Calculated properties

1. rhombohedral LaCu2Ga in No. 166: r²SCAN E_form -0.36 eV per atom
2. orthorhombic Ti4CN3 in No. 47: PBEsol E_form -1.70 eV per atom
3. Rb2SiF2Cl4 in C2/m: WC (remark: doubtful: it includes the strain energy of another functional's geometry) E_form -2.11 eV per atom
4. rhombohedral Hf2TiS3Se3 in No. 146: PBEsol (remark: doubtful: it includes the strain energy of another functional's geometry) E_form -1.44 eV per atom
5. tetragonal BaRu2Sb2 in No. 139: PBEsol E_form -0.42 eV per atom
6. orthorhombic Cd2OSe in No. 62: r2SCAN+rVV10 E_form -0.90 eV per atom
7. tetragonal NbMoRh2Al4 in No. 115: HSE06 E_form -0.49 eV per atom
8. rhombohedral KRb2InCl6 in No. 148: PBEsol E_form -1.72 eV per atom
9. tetragonal SrAgIrGe2 in No. 119: r2SCAN-L E_form -0.37 eV per atom
10. BaNiZnAl2 in I4mm: HSE06 E_form -0.23 eV per atom
11. In3Ga3P4Sb2 in P3m1: N12 E_form -0.14 eV per atom
12. trigonal Sc4Ga2CN in No. 164: AM05 (remark: doubtful: it includes the strain energy of another functional's geometry) E_form -0.90 eV per atom
13. tetragonal ZrSn in No. 123: RPA@r2SCAN E_form -0.47 eV per atom
14. cubic Ca2HgGe in No. 225: TPSS E_form -0.66 eV per atom
15. TiIrPtAu in Pmmm: HSE06 E_form -0.62 eV per atom
16. orthorhombic Sc2CoPt3Ag2 in No. 69: PBEsol E_form -0.62 eV per atom